Simulation summary

1. isolated W adatom at the B-type step (triangular microfacet) on Mg(0001): PBEsol (remark: the same calculation in r2SCAN+rVV10 missed its lab check on barriers; the adatom is metastable, as it's lower once it enters or rearranges the surface; functionals disagree on its spin) Ea for hopping on the upper terrace 0.057 eV, barrier to adatom hopping along the ascending step edge, on the lower terrace side 0.100 eV, Ea for step descent by hopping (initial state at the upper step edge) 0.656 eV, ΔEES for the hopping mechanism, ETS(descent) − ETS(terrace) 0.599 eV, step-descent barrier by exchange, from the upper step edge 0.020 eV, Schwoebel barrier for exchange at the step edge (descent saddle less terrace saddle) -0.037 eV
2. isolated Au adatom at the B-type step (triangular microfacet) on Ir(111): r2SCAN+rVV10 (remark: this method missed its lab check on barriers; the program warned about an electronic state) Ea for hopping on the upper terrace 0.172 eV, barrier to adatom hopping along the ascending step edge, on the lower terrace side 0.475 eV, Ea for step descent by hopping (initial state at the upper step edge) 0.269 eV, ΔEES for the hopping mechanism, ETS(descent) − ETS(terrace) -0.022 eV
3. single Ta adatom at a type-A step edge (square microfacet) of Pt(111): r2SCAN+rVV10 (remark: this method missed its lab check on barriers; the adatom is metastable, as it's lower once it enters or rearranges the surface; the slab's magnetism may be an artefact) Ea for hopping on the upper terrace 0.128 eV, ΔEES for the hopping mechanism, ETS(descent) − ETS(terrace) 1.148 eV, Schwoebel barrier for exchange at the step edge (descent saddle less terrace saddle) -0.214 eV
4. single Sb adatom at a close-packed step on the Cu(100) surface: RPBE (remark: the same calculation in r2SCAN+rVV10 missed its lab check on barriers) Ea for hopping on the upper terrace 0.636 eV, barrier to adatom hopping along the ascending step edge, on the lower terrace side 0.268 eV, Ea for step descent by hopping (initial state at the upper step edge) 1.053 eV, ΔEES for the hopping mechanism, ETS(descent) − ETS(terrace) 0.359 eV, step-descent barrier by exchange, from the upper step edge 0.530 eV, Schwoebel barrier for exchange at the step edge (descent saddle less terrace saddle) -0.164 eV
5. isolated Ir adatom at the B-type step (triangular microfacet) on Au(111): RPBE (remark: the same calculation in r2SCAN+rVV10 missed its lab check on barriers; the adatom is metastable, as it's lower once it enters or rearranges the surface; functionals disagree on its spin) Ea for hopping on the upper terrace 0.205 eV
6. isolated Cu adatom at the B-type step (triangular microfacet) on Ag(111): PBEsol (remark: the same calculation in r2SCAN+rVV10 missed its lab check on barriers) Ea for hopping on the upper terrace 0.088 eV, barrier to adatom hopping along the ascending step edge, on the lower terrace side 0.324 eV, Ea for step descent by hopping (initial state at the upper step edge) 0.444 eV, ΔEES for the hopping mechanism, ETS(descent) − ETS(terrace) 0.355 eV, step-descent barrier by exchange, from the upper step edge 0.164 eV, Schwoebel barrier for exchange at the step edge (descent saddle less terrace saddle) 0.075 eV
7. single W adatom at a close-packed step on the V(110) surface: PBEsol (remark: the same calculation in r2SCAN+rVV10 missed its lab check on barriers; the adatom is metastable, as it's lower once it enters or rearranges the surface) Ea for hopping on the upper terrace 0.313 eV, barrier to adatom hopping along the ascending step edge, on the lower terrace side 0.325 eV, Ea for step descent by hopping (initial state at the upper step edge) 1.941 eV, ΔEES for the hopping mechanism, ETS(descent) − ETS(terrace) 1.487 eV, step-descent barrier by exchange, from the upper step edge 0.122 eV, Schwoebel barrier for exchange at the step edge (descent saddle less terrace saddle) -0.332 eV
8. a single Mg adatom at an A step (with a square microfacet) of Ru(0001): RPBE (remark: the same calculation in r2SCAN+rVV10 missed its lab check on barriers) Ea for hopping on the upper terrace 0.059 eV, barrier to adatom hopping along the ascending step edge, on the lower terrace side 0.277 eV, Ea for step descent by hopping (initial state at the upper step edge) 0.229 eV, ΔEES for the hopping mechanism, ETS(descent) − ETS(terrace) 0.393 eV
9. single Pd adatom at a type-A step edge (square microfacet) of Al(111): PBEsol (remark: the same calculation in r2SCAN+rVV10 missed its lab check on barriers; the adatom is metastable, as it's lower once it enters or rearranges the surface) Ea for hopping on the upper terrace 0.065 eV, barrier to adatom hopping along the ascending step edge, on the lower terrace side 0.620 eV, Ea for step descent by hopping (initial state at the upper step edge) 0.868 eV, ΔEES for the hopping mechanism, ETS(descent) − ETS(terrace) 0.637 eV, step-descent barrier by exchange, from the upper step edge 0.022 eV, Schwoebel barrier for exchange at the step edge (descent saddle less terrace saddle) -0.209 eV